DFT results

Task: estimate the r2SCAN+rVV10 on rescaled PBEsol geometries result for the Sb impurity on the (100) surface of cubic Cu (Fm-3m) (unreconstructed vicinal (9 -1 1) surface, steps along [011], terrace width 11.4 Å, one Sb atom per 7.6 Å of step length) (remark: this method missed its lab check).
Answer: step binding energy (most stable step site vs. most stable terrace site, positive if the step is favored) 0.24 eV, ΔE_step per unit step length (Sb, terrace → step) -31 meV/Å, log₁₀ of the step/terrace Boltzmann population ratio per site at 25 °C (lowest-energy site of each, dilute limit) 4.0, log₁₀ of the step/terrace Boltzmann population ratio per site at 200 °C (lowest-energy site of each, dilute limit) 2.5 and log₁₀ of the step/terrace Boltzmann population ratio per site at 400 °C (lowest-energy site of each, dilute limit) 1.8

Q: What does RPBE on rescaled PBEsol geometries give for the Au impurity on the (110) surface of cubic Mo (Im-3m) (unreconstructed vicinal (5 4 -1) surface, steps along [1-11], terrace width 11.5 Å, one Au atom per 8.1 Å of step length) (remark: the same calculation in r2SCAN+rVV10 missed its lab check; a single point with large forces left, so relaxing it would change the energy)?
A: The step binding energy (most stable step site vs. most stable terrace site, positive if the step is favored) is 0.26 eV, the ΔE_step per unit step length (Au, terrace → step) is -31 meV/Å, the log₁₀ of the step/terrace Boltzmann population ratio per site at 25 °C (lowest-energy site of each, dilute limit) is 4.4, the log₁₀ of the step/terrace Boltzmann population ratio per site at 200 °C (lowest-energy site of each, dilute limit) is 2.7 and the log₁₀ of the step/terrace Boltzmann population ratio per site at 400 °C (lowest-energy site of each, dilute limit) is 1.9.

Q: What does DFT (PBEsol) give for atomic I_ads on the (0001) face of hexagonal Ru (P63/mmc) (non-reconstructed (01-19) stepped surface, terraces of average width 10.5 Å bounded alternately by A and B steps, for the densely packed B step with triangular microfacets, I line density 1/(8.1 Å) along the step) (remark: the same calculation in r2SCAN+rVV10 missed its lab check)?
A: The step binding energy (most stable step site vs. most stable terrace site, positive if the step is favored) is 0.18 eV, the ΔE_step per unit step length (I, terrace → step) is -22 meV/Å, the log₁₀ of the step/terrace Boltzmann population ratio per site at 25 °C (lowest-energy site of each, dilute limit) is 3.0, the log₁₀ of the step/terrace Boltzmann population ratio per site at 200 °C (lowest-energy site of each, dilute limit) is 1.9 and the log₁₀ of the step/terrace Boltzmann population ratio per site at 400 °C (lowest-energy site of each, dilute limit) is 1.3.

Task: estimate the RPBE on rescaled PBEsol geometries result for adsorbed atomic O on the (110) surface of W (Im-3m) (unreconstructed, with the step along [1-11], on the vicinal (5 4 -1) surface with terraces 11.6 Å wide, one O per 8.2 Å of step) (remark: the same calculation in r2SCAN+rVV10 missed its lab check).
Answer: step binding energy (most stable step site vs. most stable terrace site, positive if the step is favored) 0.45 eV, ΔE_step per unit step length (O, terrace → step) -54 meV/Å, log₁₀ of the step/terrace Boltzmann population ratio per site at 25 °C (lowest-energy site of each, dilute limit) 7.6, log₁₀ of the step/terrace Boltzmann population ratio per site at 200 °C (lowest-energy site of each, dilute limit) 4.8 and log₁₀ of the step/terrace Boltzmann population ratio per site at 400 °C (lowest-energy site of each, dilute limit) 3.4

Task: estimate the r2SCAN+rVV10 on rescaled PBEsol geometries result for atomic Cl_ads on the (111) face of cubic Ir (Fm-3m) (unreconstructed stepped (332) surface with 12.5 Å wide terraces separated by close-packed, {111}-microfaceted B steps, one Cl every 8.1 Å along the step direction) (remark: this method missed its lab check).
Answer: step binding energy (most stable step site vs. most stable terrace site, positive if the step is favored) 0.57 eV, ΔE_step per unit step length (Cl, terrace → step) -70 meV/Å, log₁₀ of the step/terrace Boltzmann population ratio per site at 25 °C (lowest-energy site of each, dilute limit) 9.6, log₁₀ of the step/terrace Boltzmann population ratio per site at 200 °C (lowest-energy site of each, dilute limit) 6.1 and log₁₀ of the step/terrace Boltzmann population ratio per site at 400 °C (lowest-energy site of each, dilute limit) 4.3